We ran HSE06 hybrid DFT on Bi2Si2O7 (C2/m, No. 12) and found that its calculated band gap is 3.50 eV. We ran HSE06 hybrid DFT on Fe3PtNi2 (P3m1, No. 156) (on the lattice of Ru3PtNi2) and found that its calculated band gap is 0.00 eV.